When beta-Ga2Se3 (Cc) is calculated with GLLB-SC, the direction-averaged hole mass mh (harmonic mean) is 0.405 m_0.
When ZrHf2O6 (C222) is calculated with GGA-PBE (remark: doubtful), the direction-averaged hole mass mh (harmonic mean) is 2.142 m_0.
We ran LDA on monoclinic Y6InGaN8 (C2/m, monoclinic) (-1.6% uniaxial strain along [010]) and found that its direction-averaged hole mass mh (harmonic mean) is 0.454 m_0, its energy relative to the unstrained structure is 2.763 meV atom⁻¹ and its uniaxial stress (tension positive) is -4.197 GPa.
We ran GLLB-SC on orthorhombic potassium metazirconate (Pnma, orthorhombic) and found that its direction-averaged hole mass mh (harmonic mean) is 3.066 m_0.
We ran rev-vdW-DF2 on rhombohedral GeBi2Sb2I2 (R-3m, rhombohedral) (-2.4% biaxial strain in the (0001) plane) (remark: doubtful: the gap is so narrow that the bands may be inverted) and found that its direction-averaged hole mass mh (harmonic mean) is 0.054 m_0.
We ran LDA on trigonal CdSiCS (P3m1, trigonal) and found that its direction-averaged hole mass mh (harmonic mean) is 0.422 m_0.
We ran r²SCAN on brannerite-type zinc metavanadate (-2.4% uniaxial strain along [010]) and found that its direction-averaged hole mass mh (harmonic mean) is 1.314 m_0.
We ran LDA on monoclinic MgCd2ZnTe4 (Cm, monoclinic) (+3% shear strain between [100] and [010]) and found that its direction-averaged hole mass mh (harmonic mean) is 0.210 m_0, its energy relative to the unstrained structure is 1.097 meV atom⁻¹ and its shear component of the stress tensor is 0.372 GPa.
When corundum-type In2O3 (R-3c) (-1.5% biaxial strain in the (0001) plane) is calculated with GGA-PBEsol (remark: doubtful), the direction-averaged hole mass mh (harmonic mean) is 1.334 m_0.
We ran GGA-PBEsol on orthorhombic Ba3B2As4 (P212121, orthorhombic) (-2% biaxial strain in the (010) plane) and found that its direction-averaged hole mass mh (harmonic mean) is 1.234 m_0, its energy relative to the unstrained structure is 3.799 meV atom⁻¹ and its avg. in-plane stress (+ = tension) is -1.035 GPa.
We ran r²SCAN on trigonal Zn3S2Se (P3m1, trigonal) (+3% biaxial strain in the (0001) plane) and found that its direction-averaged hole mass mh (harmonic mean) is 0.434 m_0, its energy relative to the unstrained structure is 16.11 meV atom⁻¹ and its avg. in-plane stress (+ = tension) is 4.120 GPa.
We ran GGA-PBEsol on monoclinic InGaAl6N8 (C2/m, monoclinic) (remark: doubtful) and found that its direction-averaged hole mass mh (harmonic mean) is 0.514 m_0.
We ran rev-vdW-DF2 on W2Se3Te (P3m1) (+1% biaxial strain in the (0001) plane, other dimensions held) and found that its direction-averaged hole mass mh (harmonic mean) is 0.989 m_0, its energy relative to the unstrained structure is 2.628 meV atom⁻¹ and its avg. in-plane stress (+ = tension) is 1.997 GPa.
We ran PBE+D3(BJ) on rhombohedral In3GaO6 (R3, rhombohedral) (remark: doubtful) and found that its direction-averaged hole mass mh (harmonic mean) is 1.720 m_0.
We ran PW91 on monoclinic HgNCl (P21/c, monoclinic) (at 4 GPa) and found that its direction-averaged hole mass mh (harmonic mean) is 0.431 m_0.
We ran r²SCAN on trigonal K2BiAsSnS6 (P3, trigonal) and found that its direction-averaged hole mass mh (harmonic mean) is 1.067 m_0.
We ran LDA on monoclinic CaCdCl4 (C2/m, monoclinic) (remark: doubtful) and found that its direction-averaged hole mass mh (harmonic mean) is 1.450 m_0.
When ScYAlN3 (P3m1) is calculated with WC (remark: doubtful: the gap is so narrow that the bands may be inverted), the direction-averaged hole mass mh (harmonic mean) is 0.423 m_0.
We ran PBE+D3 on monoclinic Ge2SiN4 (Cc, monoclinic) (-1% biaxial strain in the (001) plane) (remark: doubtful) and found that its direction-averaged hole mass mh (harmonic mean) is 1.395 m_0.
We ran GLLB-SC on Pb2ZrTiO6 (P4mm) (+2.4% biaxial strain in the (001) plane, other dimensions held) and found that its direction-averaged hole mass mh (harmonic mean) is 0.729 m_0.
We ran RPBE on tetragonal Pb2HfTiO6 (I4mm, tetragonal) and found that its direction-averaged hole mass mh (harmonic mean) is 0.531 m_0.
When HfZr3O8 (P-4m2) (+0.8% biaxial strain in the (001) plane) is calculated with r²SCAN (remark: doubtful), the direction-averaged hole mass mh (harmonic mean) is 1.473 m_0.
When tetragonal MnAl2Te4 (I-42m, tetragonal) (+1.8% shear strain between [001] and [100]) is calculated with GGA-PBEsol, the direction-averaged hole mass mh (harmonic mean) is 0.704 m_0 and the largest single-site spin moment (m_max) is 4.120 μ_B.
When orthorhombic MgCd2SSe2 (Imm2, orthorhombic) is calculated with WC (remark: doubtful), the direction-averaged hole mass mh (harmonic mean) is 0.290 m_0.